Computed values

- Σ3 (111)[1-10] symmetric tilt grain boundary of CsCl-structured RuAl with N in interstitial sites, number of solute atoms per unit GB area = 6.49 nm⁻²: r2SCAN + Landauer transport (remark: this method missed its lab check on pure metals' clean boundaries; the solute hardly binds there; the solute's site lies off the boundary plane; the functionals differ widely on the added resistance; may not be converged) ΔRA relative to the clean boundary 0.27 fΩ m², RA 1.78 fΩ m², average probability of electron reflection 71.1 %, areal Landauer conductance 0.4005 ×10¹⁵ S/m²
- a single Ru adatom on W(110) with Co in a quarter of its top layer: DFT (PBEsol) (remark: the added element's arrangement is assumed) energy change upon incorporation by exchange with a surface atom 0.972 eV
- the gas-phase reaction SiH3OCH(CH2N(CH3)2)(CH3) → SiHOCH(CH2N(CH3)2)(CH3) + H2: r2SCAN+rVV10//PBE0-D3(BJ) (remark: not checked against measurements) ΔH_rxn at 298 K 125.6 kJ/mol
- F interstitial at the coincidence-site-lattice interface between B20 CoSi(001) and Ti-terminated TiN(111), 1.15 nm² of interface per solute atom, surface cell ratio 6:15, relative rotation 0°, residual TiN strain 1.5% / -2.4%: r2SCAN meta-GGA (remark: not checked against measurements; an idealized interface, with no sites tried inside the TiN; may not be fully relaxed; the host has moments that may be an artifact; the interface was relaxed in a higher electronic state; the conductor would break within itself first) energy to move a solute from an interstitial site in bulk CoSi to the CoSi fracture surface (negative if bound) -6.44 eV
- (Al, Ta)-codoped t-ZrO2 (P42/nmc) with dopants on 6.25% and 6.25% of cation sites, respectively, coherent with the (001) plane of the polar phase at +2% biaxial strain, in its own most stable orientation, one SQS supercell (Zr28Al2Ta2O64): DFT-LDA (remark: not checked against measurements; the tetragonal cell is distorted, and is tetragonal only on average) average ion-clamped dielectric constant ε∞ 5.34
- hydrogen-passivated (2×1) reconstruction of the germanium (001) surface, outside the reaction site, reaction C2H4(g) → C2H4* (addition to dangling bonds; one C atom bonds to each site) at the two atoms of one dimer (bare Ge and bare Ge), cell cross-section 2.56 nm² parallel to the surface: r2SCAN+rVV10 (remark: not checked against measurements) adsorption energy prior to reaction, negative for binding -0.67 eV, reaction energy ΔE, separated reactants → product -1.55 eV
- gaseous AlCl(NHMe), name: chloro(methylamido)aluminium: ωB97M-V without VV10//ωB97X-D3(BJ) permanent dipole moment 2.34 D
- clean (2 × 1) Si(001) surface, band of the rock of AsH2 bonded to Si (one mode per cell) at the reacting site after the step AsH3(g) → AsH2* + H* (at the two atoms of one dimer (bare Si and bare Si)), cell covering 2.4 square nanometres: r2SCAN+rVV10 (remark: not checked against measurements; this method's intensities are noisy on Si and Ge, and weak ones by twofold or more; the product may have lower forms) IIR per cell (E ⊥ surface) 1.9 km/mol
- In(CH2)(CH3)2 + H2O abstraction channel of the gas-phase In(CH3)3 + OH reaction: CCSD(T)//ωB97X-D3(BJ) (remark: the same calculation in ωB97M-V missed its lab check on activation energies; its basis overbinds saddles with such heavy atoms, so the barrier is probably too low) 298 K activation enthalpy for the doublet channel measured from the separated-reactant asymptote -61.0 kJ/mol
- H2S adsorption on clean P6_3mc ZnO(10-10), coverage 0.75 per nm², reacted: split into SH (on Zn) and H (on O), 1 S-H bond opened: ωB97M-V//r2SCAN+rVV10 (remark: not checked against measurements) ΔE_ads, reactive, from the gas phase (exothermic < 0) -1.98 eV
- Y substitutional at the S site of freestanding single-layer 2H-WS2: dielectric-dependent range-separated hybrid r2SCAN (remark: such values missed their lab check) transition level ε(+1/0) measured from the VBM 0.95 eV, transition level ε(+1/0) measured down from the CBM 1.98 eV, position of the +1/0 defect transition level relative to E_vac -5.48 eV, transition level ε(0/−1) measured from the VBM 2.11 eV, transition level ε(0/−1) measured down from the CBM 0.82 eV, position of the 0/-1 defect transition level relative to E_vac -4.32 eV
- clean (0001) surface of ruthenium, reaction TiCl4 → TiCl3* + Cl* at a full inhibitor layer of aniline (bound by aniline → C6H6N* + ½ H2; 1.9 per nm²), in-plane cell area 1.57 nm², pressure of the gas 10 Pa: transition-state theory on rev-vdW-DF2//r2SCAN+rVV10 (remark: not checked against measurements; with estimated vibrations) Arrhenius activation energy at 250 °C, relative to the adsorbed state 0.09 eV, log10 of the first-order rate constant for reaction of the adsorbed species, in s⁻¹, at 250 °C 12.2, log10 kr (reverse reaction, kr in s⁻¹) at 250 °C 10.8, log10 of the forward turnover frequency in s⁻¹ at 250 °C, neglecting the reverse reaction 4.2
- SiGe (F-43m) with Sb on 0.926% of the Ge sites (2.2×10²⁰ cm⁻³), ordered alloy, periodic array of neutral dopants, at the undoped r2SCAN lattice, no spin-orbit coupling: TASK on r2SCAN geometries (remark: not checked against measurements) free electrons per dopant 1
- the gas-phase dissociative electron attachment e⁻ + MgI(NH2) → MgI⁻ + NH2: ωB97M-V//ωB97X-D3(BJ) (remark: not checked against measurements) thermodynamic energy threshold E_thr at 0 K 1.76 eV
- oxygen-deficient Mg-doped rutile TiO2 (1 Ti-site Mg and 1 O vacancy in 8 f.u.), lowest-energy ordering found, (110) film commensurate with its IrO2 substrate, monoclinic Cm, ideal rutile axes chosen so that a ≤ b, single domain, mechanically clamped response at 0 K: DFT (PBEsol) (remark: the same calculation in r2SCAN+rVV10 missed its lab check; functionals disagree on whether it's polar; for one orientation of the dopants; the cell is polar, so this may be a frozen ferroelectric's response; its symmetry isn't settled; undoped rutile TiO2 comes out much too soft) out-of-plane dielectric constant between fields of ±1 MV/cm 73.8, induced polarization along the film normal at E = 1 MV/cm (stiffer bias polarity) 6.25 μC/cm², energy stored per unit volume at a through-thickness field of 1 MV/cm of the stiffer polarity 3.08 J/cm³
- the reaction W(CH3C(CH2)(CH3)N)* → W* + CH3C(CH2)(CH3)N* on Si-terminated tetragonal WSi2(112): optB88-vdW//rev-vdW-DF2 (remark: the same calculation in rev-vdW-DF2 missed its lab check; the saddle has no imaginary mode on a rigid slab; the barrier may be too low, as DFT didn't follow the whole path; a much lower path may exist; an earlier saddle may be higher) activation energy from the adsorbed reactant 1.57 eV
- single Zr atom on suspended single-layer 1H-MoS2 with one V_S in the top face, saddle-point geometry for through-sheet diffusion: r2SCAN+rVV10 energy required to deform the sheet 7.20 eV
- cod adsorbed on Ir(111), cod: 1,5-cyclooctadiene: detailed balance with unit sticking on r2SCAN+rVV10//rev-vdW-DF2 (remark: the same calculation in rev-vdW-DF2 missed its lab check on binding energies) log₁₀ of the desorption rate coefficient in s⁻¹ at 200 °C -7.9, log₁₀ of the desorption rate coefficient in s⁻¹ at 300 °C -3.2, log₁₀ of the desorption rate coefficient in s⁻¹ at 400 °C 0.1
- aqueous conversion of [Sn(C2H8NO)(OH)(H2O)2]²⁺ (seesaw, singlet, ligand bound by 1 alcohol OH, protonated at amine N and coordinated alcohol O) to [Sn(C2H7NO)(H2O)3]²⁺ (square pyramidal, singlet, ligand bound by 1 alcohol OH and 1 amine N, protonated at coordinated alcohol O), balanced by liquid water; ligand, in any protonation state: ethanolamine: ωB97M-V/SMD//B3LYP-D4 with 12 explicit outer waters and a learned potential's vibrations (remark: not checked against measurements; unsure by about 10 kJ/mol) standard-state Gibbs free energy change (25 °C) 22.0 kJ/mol
- amorphous indium gallium zinc oxide with an atomic ratio of In:Ga:Zn = 4:1:1, O atom (bonded to 3 In and 1 Zn; 2.88 Å from the defect) at an O vacancy (charge +2; the missing O was bonded to 2 In and 1 Ga; nearest metals In at 2.1 Å, In at 2.2 Å, Ga at 2.2 Å, In at 3.2 Å and In at 3.9 Å): r2SCAN meta-GGA (remark: not checked against measurements; a learned potential made the glass; without the cell's charged background, about 0.2 eV higher per unit of positive charge; with the core hole its sign may differ) initial-state contribution to the O 1s binding energy shift from the average over O atoms in the defect-free film 0.40 eV, initial-state oxygen 1s core-electron binding energy minus that of the same atom without the defect 0.29 eV
- α-cristobalite SiO2(101) with a surface F concentration of 4.9 × 10¹⁴ atoms/cm², etch step (*O)3SiF + Cl(g) → (*O)2SiClF + *O• (Cl• breaking the Si-O back bond, from the Si side), computational cell spanning 1.63 nm² in the surface plane: HSE06-D3(BJ)//r2SCAN+rVV10 with a ωB97M-V cluster correction (remark: r2SCAN+rVV10 missed its lab check on barriers; a lower path may exist; semilocal DFT tends to lower or remove radicals' barriers) Ea (from the adsorbed state) 1.71 eV, reverse barrier 0.46 eV, overall energy barrier (largest rise from any state to a later one) 1.71 eV
- HfO2 + 3.12 at.% Te (cation basis), orthorhombic Pbca, antipolar, σ = 0, single SQS configuration, Hf31TeO64: r2SCAN meta-GGA (remark: not checked against measurements) shortest lattice parameter of the pseudocubic cell 5.017 Å, intermediate pseudocubic lattice constant 5.073 Å, max(apc, bpc, cpc) 5.238 Å
- P42/nmc HfO2 containing 3.12 cation% Al, 3.12 cation% Gd and compensating vacancies on 1.56% of O sites, σ = 0, single SQS configuration, Hf30AlGdO63: DFT-LDA (remark: not checked against measurements; the tetragonal cell is distorted, and is tetragonal only on average; 4f levels left out) calculated E_gap (counting any defect levels) 4.31 eV
- gaseous Zn(OtBu), name: (tert-butoxo)zinc: ωB97M-V//ωB97X-D3(BJ) negative-ion energy change on relaxing from the neutral's geometry -0.17 eV